First-principles data

We ran r2SCAN on a H interstitial defect (H_i) in tungsten beryllium silicide W2Be3Si [P63/mmc, No. 194] and found that its binding energy of one added H atom is -1.35 eV, its volume that one added H atom takes up is 2.7 Å³ and its change of the cell's net moment with one H atom added is 0.00 μB. We ran r2SCAN on a H interstitial defect (H_i) in Sm12ScPd11AgSn11 [Amm2, No. 38] (remark: 4f moments left out) and found that its binding energy of one added H atom is 0.97 eV, its volume that one added H atom takes up is 0.0 Å³ and its change of the cell's net moment with one H atom added is 0.00 μB. When a H interstitial defect (H_i) in zinc tin bismuth antimonide ZnSnBiSb [R3m, No. 160] is calculated with r2SCAN+rVV10, the binding energy of one added H atom is -0.83 eV, the volume that one added H atom takes up is 13.8 Å³ and the change of the cell's net moment with one H atom added is 0.00 μB. When interstitial H in Li2MgAl20 [I4/mmm] is calculated with r2SCAN, the binding energy of one added H atom is 0.15 eV, the volume that one added H atom takes up is 1.1 Å³ and the change of the cell's net moment with one H atom added is 0.00 μB. When interstitial H in MnTe [F-43m] is calculated with r2SCAN+rVV10, the binding energy of one added H atom is -0.64 eV, the volume that one added H atom takes up is -10.9 Å³ and the change of the cell's net moment with one H atom added is 1 μB. We ran r2SCAN on a H interstitial defect (H_i) in intermetallic CaYNi4 [Immm, No. 71] and found that its binding energy of one added H atom is 0.20 eV, its volume that one added H atom takes up is 1.5 Å³ and its change of the cell's net moment with one H atom added is 0.00 μB. We ran r2SCAN on interstitial H in ScIn(BO3)2 [R-3] and found that its binding energy of one added H atom is -2.69 eV, its volume that one added H atom takes up is 13.0 Å³ and its change of the cell's net moment with one H atom added is 1 μB. We ran r2SCAN on a H interstitial defect (H_i) in scandium copper silicide ScCu2Si2 [I4/mmm, No. 139] and found that its binding energy of one added H atom is -0.90 eV, its volume that one added H atom takes up is 2.3 Å³ and its change of the cell's net moment with one H atom added is 0.00 μB. We ran r2SCAN on a H interstitial defect (H_i) in intermetallic Ni4Pt7 [P-1, No. 2] and found that its binding energy of one added H atom is -0.38 eV, its volume that one added H atom takes up is 2.9 Å³, its change of the cell's net moment with one H atom added is -0.66 μB and its net moment lost on adding one H atom is 0.66 μB. We ran r2SCAN on interstitial H in Ti12Co13ZnAl33 [P4/mmm] and found that its binding energy of one added H atom is 1.10 eV, its volume that one added H atom takes up is -0.6 Å³ and its change of the cell's net moment with one H atom added is 0.00 μB. We ran r2SCAN on a H interstitial defect (H_i) in nickel diphosphide [Pnnm, No. 58] (remark: in a cell of 12 atoms) and found that its binding energy of one added H atom is -1.02 eV and its volume that one added H atom takes up is 6.4 Å³. We ran r2SCAN on a H interstitial defect (H_i) in Zn19Hf3Zr16NbN40 [Cm, No. 8] and found that its binding energy of one added H atom is 2.15 eV. When a H interstitial defect (H_i) in orthorhombic lanthanum chromite is calculated with r2SCAN+U, the binding energy of one added H atom is -2.46 eV, the volume that one added H atom takes up is 10.9 Å³ and the change of the cell's net moment with one H atom added is 1 μB. When a H interstitial defect (H_i) in iron cobalt silicide Fe3Co8Si5 [Pm-3m, No. 221] is calculated with r2SCAN (remark: in a cell of 16 atoms), the binding energy of one added H atom is -1.56 eV and the volume that one added H atom takes up is 2.8 Å³. When a H interstitial defect (H_i) in sodium lutetium bismuth telluride Na2LuBiTe4 [P2/c, No. 13] is calculated with r2SCAN+rVV10, the binding energy of one added H atom is -1.66 eV, the volume that one added H atom takes up is 13.7 Å³ and the change of the cell's net moment with one H atom added is 1 μB. We ran r2SCAN on a H interstitial defect (H_i) in intermetallic Hf2Co3Ni [R-3m, No. 166] and found that its binding energy of one added H atom is -0.20 eV, its volume that one added H atom takes up is 3.0 Å³, its change of the cell's net moment with one H atom added is -0.11 μB and its net moment lost on adding one H atom is 0.11 μB. When a H interstitial defect (H_i) in Ti8Ru8Ir8Ga7Si [F-43m, No. 216] is calculated with r2SCAN, the binding energy of one added H atom is -1.22 eV, the volume that one added H atom takes up is 4.2 Å³ and the change of the cell's net moment with one H atom added is 0.00 μB. We ran r2SCAN on a H interstitial defect (H_i) in intermetallic ZrIn3 [I4/mmm, No. 139] and found that its binding energy of one added H atom is -0.31 eV, its volume that one added H atom takes up is 2.9 Å³ and its change of the cell's net moment with one H atom added is 0.00 μB. We ran r2SCAN on interstitial H in Lu3Co [Pnma] and found that its binding energy of one added H atom is 0.95 eV, its volume that one added H atom takes up is 2.4 Å³ and its change of the cell's net moment with one H atom added is 0.04 μB. When a H interstitial defect (H_i) in ScSb2Te2 [R-3m, No. 166] is calculated with r2SCAN+rVV10, the binding energy of one added H atom is -0.50 eV, the volume that one added H atom takes up is 17.2 Å³ and the change of the cell's net moment with one H atom added is 0.00 μB. When a H interstitial defect (H_i) in intermetallic Y9Mg17 [Cmmm, No. 65] is calculated with r2SCAN (remark: in a cell of 26 atoms), the binding energy of one added H atom is 1.23 eV and the volume that one added H atom takes up is 1.4 Å³. We ran r2SCAN on a H interstitial defect (H_i) in BeAl4B2O10 [Pc, No. 7] and found that its binding energy of one added H atom is -3.49 eV, its volume that one added H atom takes up is 3.7 Å³ and its change of the cell's net moment with one H atom added is 1 μB. When a H interstitial defect (H_i) in yttrium indium hafnium nitride Y6In2HfN9 [P-31m, No. 162] is calculated with r2SCAN, the binding energy of one added H atom is -0.78 eV, the volume that one added H atom takes up is 3.8 Å³ and the change of the cell's net moment with one H atom added is 0.00 μB. When a H interstitial defect (H_i) in intermetallic Ca6Mg23 [Fm-3m, No. 225] is calculated with BEEF-vdW (remark: in a cell of 29 atoms), the binding energy of one added H atom is 0.39 eV and the volume that one added H atom takes up is -9.3 Å³.